Simulation summary

Q: What does rev-vdW-DF2//r²SCAN+rVV10 give for MoCl5 adsorbed on a full inhibitor layer of aniline (bound by aniline → C6H6N* + H*; 1.4 per nm²), less one molecule per cell, on SiO2 (amorphous, dried, strained exposed Si, 1.4 free OH/nm²) (in-plane cell area 1.45 nm²) (remark: not checked against measurements; one patch of a glass that a learned potential made; the slab has a lower form)?
A: The adsorption energy for molecular (undissociated) adsorption, negative if favorable is -0.73 eV.

Task: estimate the r²SCAN + SOC result for delafossite CoPdO2 (crystal structure from r2SCAN).
Answer: Sharvin conductance per unit area through the (0001) plane 0.0235 ×10¹⁵ S/m², Sharvin conductance per unit area through the (10-10) plane 0.387 ×10¹⁵ S/m², Sharvin conductance per unit area through the (11-20) plane 0.425 ×10¹⁵ S/m² and Sharvin conductance per unit area through the (10-11) plane 0.384 ×10¹⁵ S/m²

Q: What does r²SCAN+rVV10 give for a free-standing (001) film of 11 cation layers cut from rutile (P42/mnm) SnO2 (bare) (remark: not checked against measurements)?
A: The mean interplanar spacing of cation planes 1 and 2 over both film surfaces, indexed from each surface inwards is 1.278 Å, the mean interplanar spacing of cation planes 2 and 3 over both film surfaces, indexed from each surface inwards is 1.799 Å, the mean interplanar spacing of cation planes 3 and 4 over both film surfaces, indexed from each surface inwards is 1.502 Å, the mean interplanar spacing of cation planes 4 and 5 over both film surfaces, indexed from each surface inwards is 1.653 Å and the mean interplanar spacing of cation planes 5 and 6 over both film surfaces, indexed from each surface inwards is 1.587 Å.

Q: What does r2SCAN meta-GGA give for a Zn atom (bonded to 3 O; 3.05 Å from the defect) at an O vacancy (charge +2; the missing O was bonded to 1 Ga and 2 Zn; nearest metals Zn at 2.1 Å, Zn at 3.1 Å, Zn at 3.3 Å, Zn at 3.4 Å and In at 3.4 Å) in amorphous InGaZnO4 with a low mass density of 5.24 g cm⁻³ (remark: such values missed their lab check; a learned potential made the glass; includes a lasting rearrangement of the glass)?
A: The ⁶⁷Zn C_Q is -50.9 MHz and the asymmetry parameter of the nuclear quadrupole interaction is 0.79.

Q: What does r²SCAN+rVV10 give for the ligand transfer F* + SOCl2 → Cl* + SOFCl, which hands Cl to a top Hf atom (originally bonded to 6 F) on HfF4 (100) (1.52 nm² slab cell)?
A: The zero-point correction to the activation barrier from the adsorbed state is -0.03 eV, the ZPE correction to the transition-state energy (vs. separated reactants) is 0.02 eV, the zero-point vibrational energy correction to the adsorption energy before reaction is 0.05 eV and the zero-point correction to ΔEr, non-interacting reactants to non-interacting products is 0.01 eV.

Task: estimate the transition-state theory on r²SCAN+rVV10 result for the reaction [C5H7O2]* + Hf(NMe2)4 → NMe2* + [C5H7O2]Hf(NMe2)3* (Hf(NMe2)4 = tetrakis(dimethylamido)hafnium) at a full inhibitor layer of acetylacetone (enol) (bound by Hacac + OH* → C5H7O2* + H2O; 3.1 per nm²), less one molecule per cell, on amorphous Ta2O5 with 4.7 OH/nm² (10 Pa gas pressure, 1.27 nm² cell) (remark: not checked against measurements; from a constrained structure, not a true saddle; one patch of a glass that a learned potential made; other bonds change too; the product can fall back, so it assumes a further step that takes 1 s; the slab has a lower form; with estimated vibrations).
Answer: log10 of the net rate per site in s⁻¹ at 150 °C, ignoring competing reactions 1.2, log10 of the net rate per site in s⁻¹ at 250 °C, ignoring competing reactions -2.3 and log10 of the net rate per site in s⁻¹ at 350 °C, ignoring competing reactions -5.1

Q: What does r²SCAN+rVV10 give for the reaction Ru(tmm)(CO)3 → Ru(tmm)(CO)2* + CO (Ru(tmm)(CO)3 = tricarbonyl(trimethylenemethane)ruthenium) at a full inhibitor layer of HCOOH (bound by HCOOH + NH2* → CHO2* + NH3; 4.3 per nm²), less one molecule per cell, on amorphous Si3N4 with surface densities of 4.3 NH2 and 4.3 NH per nm² (in-plane cell area 1.16 nm²) (remark: not checked against measurements; its edge-sharing tetrahedra may be unusually reactive; one patch of a glass that a learned potential made; the separated products may be too high; the slab has a lower form)?
A: The ΔE_rxn (separated reactants → separated products) is 0.87 eV.

Task: estimate the DFT (PBEsol) result for the Σ43 (556)[1-10] symmetric tilt grain boundary in bcc Ta (remark: not checked against measurements; a lower structure may exist; may depend on the cell's size).
Answer: work of separation per unit area 4.67 J/m^2

Task: estimate the optB88-vdW//rev-vdW-DF2 result for the reaction iPr-amd* → CH3CH(CH3)NC(CH2)NCH(CH3)CH3* + H* on Ni/Si-terminated NiSi(111) (iPr-amd: N,N'-diisopropylacetamidinate) (remark: the same calculation in rev-vdW-DF2 missed its lab check).
Answer: intrinsic activation energy of the surface step, from the adsorbed reactant 1.34 eV

Q: What does HISS give for an N dangling bond (backed by two Si) with added H near the interface of SiO2 on Si3N4 (0.4 Å into the amorphous Si3N4 from interface 1) (remark: one site in one model; a lower structure may be missing; not checked against measurements)?
A: The ΔE of the passivation reaction with H2 molecules as reference, EF = midgap of a-Si3N4 (ΔE < 0 exothermic) is -1.50 eV.

Q: What does optB88-vdW//rev-vdW-DF2 give for HCl(ads) on PtSi(011) (b < a < c setting) with outermost Si layer (remark: the same calculation in rev-vdW-DF2 missed its lab check)?
A: The adsorption energy E_ads (negative = bound) is -0.28 eV.

Task: estimate the ωB97M-V//ωB97X-D3(BJ) result for the gas-phase reaction Al(CH3)3 + cyclo[OSiH2OSiH2OSiH2] → Al(OSiH2OSiH2OSiH2CH3)(CH3)2 (second reactant: a molecular model of a siloxane ring of three Si; surface modeled: silica) (remark: not checked against measurements).
Answer: enthalpy of activation at 298 K (singlet pathway, from separated reactants) 22.6 kJ mol⁻¹

Task: estimate the r2SCAN meta-GGA result for Al3 Sc1 (#221) (L1_2 phase, under uniaxial tensile stress along [110]).
Answer: ε_trans (⊥ load, ⊥ [001]) at ε_axial = +15% -2.0 %, ε_trans (⊥ load, ⊥ [001]) at ε_axial = +17.5% -2.2 %, ε_trans (⊥ load, ⊥ [001]) at ε_axial = +20% -2.4 % and ε_trans (⊥ load, ⊥ [001]) at ε_axial = +22.5% -1.2 %

Q: What does HSE06 hybrid DFT give for the (-201) twin boundary in monoclinic ZrO2 (remark: from thin grains and few k-points, so it can be tenths of an eV off)?
A: The calculated forbidden gap is 5.33 eV, the position of the highest occupied level relative to the bulk valence band edge is -0.04 eV and the lowest unoccupied state relative to the bulk CB minimum is 0.00 eV.

Q: What does r2SCAN meta-GGA give for an O atom (bonded to 1 In and 3 Zn; to 1 In and 2 Zn without the defect; 2.84 Å from the defect) at interstitial H (charge -1; as a hydroxyl; nearest metals Zn at 2.5 Å, Zn at 2.6 Å, In at 2.7 Å, Ga at 3.0 Å and Zn at 3.0 Å) in amorphous In-Ga-Zn oxide (In:Ga:Zn = 1:3:6) (remark: such values missed their lab check; a learned potential made the glass; it may ionize in a larger cell; metals trap two of the electrons, and in HSE06 such forms are almost never as stable as charge +1; includes a lasting rearrangement of the glass)?
A: The C_Q (e²qQ/h) of ¹⁷O is 4.42 MHz and the asymmetry parameter of the nuclear quadrupole interaction is 0.40.

Task: estimate the transition-state theory on optB88-vdW//r²SCAN+rVV10 result for the reaction MoCl5 → MoCl4* + Cl* at a full inhibitor layer of trimethoxy(propyl)silane (bound by Si(nPr)(OMe)3 → SiC5H13O2* + CH2O* + ½ H2; 2.0 per nm²) on bare Mo(110) (1.54 nm² cell, gas at 10 Pa) (remark: not checked against measurements; an upper limit; the adsorbed precursor is ionized, so this holds only at about one per cell; the inhibitors move aside, over an unknown barrier; with estimated vibrations).
Answer: log10 of the net rate per site in s⁻¹ at 250 °C, ignoring competing reactions 4.1, log10 of the net rate per site in s⁻¹ at 400 °C, ignoring competing reactions 4.1 and log10 of the net rate per site in s⁻¹ at 550 °C, ignoring competing reactions 4.0

Q: What does rev-vdW-DF2 give for the reaction Ir(C2H4)2(acac)* → Ir(C2H4)(acac)* + C2H4* on Ir(211) (acac: acetylacetonate) (remark: it probably has a faster way to split; DFT didn't follow the whole path)?
A: The TS Ir···C distance (bond cleavage) is 2.11 Å, the magnitude of the imaginary vibrational wavenumber at the saddle point, slab kept rigid is 232 cm^-1, the net Bader charge of the adsorbate at the transition state is 0.00 e and the zero-point energy correction to the forward activation energy is 0.01 eV.

Task: estimate the r2SCAN meta-GGA result for an In atom (bonded to 6 O; 3.89 Å from the defect) at interstitial H (charge +1; as a hydroxyl; nearest metals In at 2.6 Å, In at 2.6 Å, In at 3.0 Å, Ga at 3.2 Å and In at 3.8 Å) in amorphous In-Ga-Zn oxide (In:Ga:Zn = 3:1:1) (remark: not checked against measurements; a learned potential made the glass; without the cell's charged background, about 0.2 eV higher per unit of positive charge; with the core hole its sign may differ).
Answer: initial-state In 1s core-level binding energy shift relative to the In average in the defect-free film 0.21 eV and In 1s BE shift (initial state only, same atom, defective minus pristine) 0.10 eV

Q: What does LAK give for Zr5Pb3 (P63/mcm) (r2SCAN structure)?
A: The ⟨vF⟩ is 3.46 ×10⁵ m/s.

Q: What does HSE06 on r²SCAN geometries give for an O atom (bonded to 1 Ga and 3 Zn at 1.86 to 2.23 Å) in amorphous Ga-Zn oxide (Ga:Zn = 1:5) (defect-free, quenched sample 2) (remark: such values missed their lab check; a learned potential made the glass)?
A: The C_Q (e²qQ/h) of ¹⁷O is -1.60 MHz.

Task: estimate the r²SCAN+rVV10//rev-vdW-DF2 result for the loss of one O atom from adsorbed CH2CO to the Ru(10-15) surface, leaving CH2C* and O* (remark: the same calculation in rev-vdW-DF2 missed its lab check).
Answer: intrinsic activation energy of the surface step, from the adsorbed reactant 0.47 eV and transition-state energy relative to the gas-phase reactant -2.23 eV

Q: What does r2SCAN meta-GGA give for t-ZrO2:Ga (P42/nmc) with 6.25% Ga on the cation sublattice and 1.56% charge-compensating V_O on the O sublattice (coherent with the (001) plane of the polar phase at -3% biaxial strain, in its own most stable orientation, one SQS supercell (Zr30Ga2O63)) (remark: not checked against measurements)?
A: The shortest axis of the pseudocubic unit cell is 4.910 Å, the median of the three pseudocubic lattice parameters is 5.122 Å and the longest pseudocubic lattice parameter is 5.268 Å.

Q: What does r2SCAN meta-GGA give for the asymmetric 54.0° grain boundary (-2 -11 8)/(-4 -1 2) (Σ63) in fcc Rh?
A: The ΔV/A is 0.28 Å and the nearest-neighbor Rh-Rh distance (shortest) is 2.41 Å.

Task: estimate the r²SCAN + transition-state theory with a kT/h prefactor result for a threefold-coordinated Si atom with one dangling bond and three N neighbours, near the interface between Si3N4 and the polar faces of GaN (5.1 Å into the amorphous Si3N4 from interface 2, the N face, (000-1), of GaN against Si3N4, total charge +1, reaction: Si-H + H on an anion → bare Si + H2) (remark: one path at one site in one model; the H2 is bound to the site; not checked against measurements).
Answer: log10(kf/s⁻¹) with zero-point energy correction at 125 °C -9.7 and log10(kf/s⁻¹) with zero-point energy correction at 400 °C -0.2

Q: What does scalar-relativistic r²SCAN give for an isolated neutral Ni–Tl atom pair (lowest-lying state found, unrestricted orbitals)?
A: The number of spin-up minus spin-down electrons with the atoms 0.8 Å apart is 1, the number of spin-up minus spin-down electrons with the atoms 0.9 Å apart is 3, the number of spin-up minus spin-down electrons with the atoms 1 Å apart is 3, the number of spin-up minus spin-down electrons with the atoms 1.1 Å apart is 3, the number of spin-up minus spin-down electrons with the atoms 1.2 Å apart is 1 and the number of spin-up minus spin-down electrons with the atoms 1.3 Å apart is 1.

Q: What does BEEF-vdW on rescaled rev-vdW-DF2 geometries give for the TaSi2(10-12) slab with one I atom substituted at the Ta site 4.2 Å below its Si-terminated surface (remark: the same calculation in rev-vdW-DF2 missed its lab check on pure metals; metastable, as a structure with a displaced host atom lies lower)?
A: The reaction energy for substituting I for Ta, consuming HI(g) and yielding ½ H2(g) and Ta(s) is 6.95 eV.

Task: estimate the RPBE//rev-vdW-DF2 result for the reaction CH3CH* → CH2CH* + H* on Al-terminated γ-TiAl(110) (remark: not checked against measurements).
Answer: energy change of the surface reaction, each species adsorbed on its own 0.16 eV

Q: What does r2SCAN meta-GGA give for the (111) twinning boundary in the β polymorph of Ga2O3 (remark: not checked against measurements)?
A: The GB energy is 0.742 J/m^2 and the ΔV/A is -0.01 Å.

Q: What does r2SCAN meta-GGA give for Cl on Al's site in Al8Mo3 (C2/m) (the 4i Al site whose nearest neighbor is Al at 2.65 Å, cell with β = 101°) (remark: not checked against measurements)?
A: The ΔEf relative to the most stable Cl site (Al-rich limit set by E_f = 0 for a native defect) is 3.18 eV, the ΔEf relative to the most stable Cl site (Mo-rich limit set by E_f = 0 for a native defect) is 0.66 eV and the formation energy relative to the most stable Cl site, at the midpoint of the chemical potential range is 1.28 eV.

Q: What does HSE06 hybrid DFT give for Co on Y's site in YAl3N4 (Cm) (an ordered alloy, with the pure elements as reservoirs) (remark: a hybrid suits this metal reservoir poorly; not checked against measurements)?
A: The formation energy ΔEf with the Fermi level at the center of the bandgap is 2.24 eV, the defect charge state q (EF at midgap) is 0.00 e, the charge-state +3 formation energy (EF at the VB maximum) is 1.09 eV, the charge-state +1 formation energy (EF at the VB maximum) is 1.66 eV, the charge-state 0 formation energy (EF at the VB maximum) is 2.24 eV and the charge-state -1 formation energy (EF at the VB maximum) is 4.18 eV.

Q: What does scalar-relativistic ωB97M-V give for an isolated neutral Ti–Sr atom pair (lowest-energy state found, zero impact parameter, as a function of c.m. collision energy) (remark: not checked against measurements)?
A: The distance of closest approach at 1000 eV is 0.566 Å and the distance of closest approach at 3000 eV is 0.3891 Å.

Q: What does DD-RSH-CAM give for the La_Si defect in Si-I (remark: not converged with the cell's size; less sure for a partly filled d or f shell; this method missed its lab check)?
A: The (+/0) thermodynamic transition level above the valence band edge is 0.52 eV, the (+/0) thermodynamic transition level below the conduction band edge is 0.57 eV, the (0/-) thermodynamic transition level above the valence band edge is 0.76 eV and the (0/-) thermodynamic transition level below the conduction band edge is 0.33 eV.